Computed values

At the optB88-vdW//rev-vdW-DF2 level, the step with initial state cyclo[CCHCHCHCH]* and final state CHCHCHCHC* on Rh (111) (remark: not checked against measurements) shows a reaction energy with each species adsorbed separately of -0.51 eV.
According to optB88-vdW//r2SCAN+rVV10, the reaction MoF6 → MoF6* (between the inhibitors) at a full inhibitor layer of aniline (bound by aniline → C6H6N* + ½ H2; 4.5 per nm²) on clean TiN(100) (1.78 nm² surface unit cell) (remark: not checked against measurements; the top may be a constrained point on the way into the layer) has a transition-state level, with the zero of energy at the separated reactants of 0.39 eV.
According to PBE0-D3(BJ)/SMD//B3LYP-D4, aqueous-phase scission of the gallium–oxygen bond in GaF<sub>2</sub>(H<sub>2</sub>O)-OGa(OH)<sub>2</sub>(H<sub>2</sub>O) (a molecular model for Ga<sub>2</sub>O<sub>3</sub>) by the F⁻ ion (3 additional explicit H₂O, etchant at 1 mol L⁻¹, path starting with binding of the new group at the metal center) (remark: this method missed its lab check; includes the metal's uptake of water; the metal may hold too few waters; forms with a further bridge, which can be much lower, were left out) has a complexation free energy at 25 °C (reactant complex minus separated reactants) of -13.7 kJ mol⁻¹, an activation free energy from the separated reactants to the first transition state (Ga–F bond formation) at 25 °C of 8.3 kJ mol⁻¹, an intermediate free energy referenced to the free reactants (bond not yet broken, entering group other than water bonded to the metal, 25 °C) of -24.5 kJ mol⁻¹, a Gibbs free energy change ΔG on going from the separated reactants to the second TS (Ga–O scission) at 25 °C of 2.2 kJ mol⁻¹ and a relative Gibbs energy of the post-reaction complex (25 °C, separated reactants as zero) of -17.4 kJ mol⁻¹.
According to DFT-r2SCAN, an In atom (bonded to 6 O; 2.90 Å from the defect) at interstitial H (charge +1; as a hydroxyl; nearest metals Ga at 2.5 Å, In at 2.7 Å, Ga at 2.8 Å, Zn at 2.8 Å and In at 2.9 Å) in amorphous In-Ga-Zn oxide (In:Ga:Zn = 2:2:1) (remark: not checked against measurements; a learned potential made the glass; without the cell's charged background, about 0.2 eV higher per unit of positive charge; with the core hole its sign may differ) has a ΔE<sub>B</sub>(In 1s, initial state) with respect to the pristine-film In average of -0.41 eV and an initial-state contribution to the In 1s binding energy shift, referenced to the same atom with no defect present of 0.14 eV.
According to CCSD(T)//ωB97X-D3(BJ), ion-pair production in the gas phase (e + RhOBr → RhO⁺ + Br⁻ + e) (remark: not checked against measurements; some of this molecule's thresholds have a large triples correction) has a thermochemical onset at 0 K of 8.21 eV.
At the HSE06-D3(BJ)//r2SCAN+rVV10 level, the reaction O-H* + Ru(dmpd)2 → O-Ru(dmpd)* + Hdmpd (Ru(dmpd)2 = bis(2,4-dimethylpentadienyl)ruthenium) on β-Si3N4(0001) with 6.0 OH and 6.0 NH per nm² (1.50 nm² cell) (remark: not checked against measurements; the slab has a lower form) shows a reaction energy from the separated reactants to the adsorbed products of -0.28 eV, a reaction energy including product desorption, relative to the separated reactants of 0.84 eV, a ΔE<sub>r</sub> for non-interacting reactants going to non-interacting products, with the surface annealed of 0.71 eV and a desorption energy of the gaseous by-product of 1.12 eV.
According to LAK on r2SCAN geometries, a Zn atom (neighbours O at 1.88, 1.89, 2.03 and 2.04 Å; nearest metal In at 2.79 Å; 4.38 Å from the defect) at an O vacancy (charge +1; the missing O was bonded to 1 In, 2 Ga and 1 Zn; nearest metals Ga at 1.8 Å, Ga at 1.9 Å, In at 2.7 Å, Zn at 2.9 Å and Zn at 3.7 Å) in a-InGaZnO<sub>4</sub> at a low density of 5.24 g/cm³ (remark: not checked against measurements; a learned potential made the glass; the isotropic part lacks core polarization; this form is never the stable one in HSE06) has a zinc-67 isotropic hyperfine constant of 10.3 MHz, a principal ⁶⁷Zn HFCC (smallest in magnitude) of 9.7 MHz, a ⁶⁷Zn hyperfine principal value (intermediate in magnitude) of 9.9 MHz and a largest-magnitude principal value of the ⁶⁷Zn hyperfine tensor of 11.3 MHz.
At the r2SCAN+rVV10 level, perovskite BaTiO<sub>3</sub>:Ca (2 Ca_Ba per 8 f.u.) (SG P4mm, 1 SQS cell, unstressed) (remark: not checked against measurements) shows a mean calcium–ligand distance of 2.601 Å, a minimum bond length around Ca of 2.476 Å, an effective coordination number (ECN) of calcium of 8.6, a maximum displacement of calcium atoms from their ideal sites of 0.42 Å, a mean barium–ligand distance of 2.819 Å and a minimum bond length around Ba of 2.764 Å.
At the rev-vdW-DF2//r2SCAN+rVV10 level, Mn2(CO)10 adsorbed on α-cristobalite SiO2(101) with 4.9 single silanols per nm² (coverage 0.61 per nm², intact) (remark: the same calculation in r2SCAN+rVV10 missed its lab check) shows an E<sub>ad</sub> (negative values indicate attraction to the surface) of -0.55 eV.
According to RPBE//rev-vdW-DF2, the dissociation of adsorbed MoO<sub>2</sub>I into adsorbed MoO<sub>2</sub> and I on Mo(110) (remark: this method puts whole depositions too far uphill; a bond is so stretched that an adsorbate may be little more than its pieces) has a reaction energy with each species adsorbed separately of -0.21 eV.
At the DFT-HSE06 level, ZrO<sub>2</sub> (polar orthorhombic, No. 29) doped with Ga and Ta on 6.25% and 6.25% of the cation sites respectively (at zero stress, single quasirandom Zr<sub>28</sub>Ga<sub>2</sub>Ta<sub>2</sub>O<sub>64</sub> supercell without domain walls, tensor axes: 1 long axis, 3 along P (P = 0 in fluorite)) (remark: not checked against measurements) shows a stress-form piezoelectric constant (e33) of -1.78 C/m2, a stress-form piezoelectric constant (e31) of -3.01 C/m2, a stress-form piezoelectric constant (e32) of -2.17 C/m2, a stress-form piezoelectric constant (e15) of -0.51 C/m2 and a stress-form piezoelectric constant (e24) of 0.75 C/m2.
At the B3LYP-D4/C-PCM level, the first transition state in the aqueous cleavage of the Si-N bond of Si(NH2)2-NH in the ring Si(NH2)2NH(SiH2NH)2 (a cluster model of silicon nitride) by acid hydrolysis with H3O⁺ (3 further explicit waters, etchant at 1 mol/L, associative path; at this point: Si-O forms) shows a Si(central)–N(leaving) bond length of 1.713 Å, an unsigned wavenumber of the imaginary mode of 121 cm^-1, a Si···O distance for the bond being formed of 2.292 Å and an angle between the incoming and leaving groups at the reaction center of 82 °.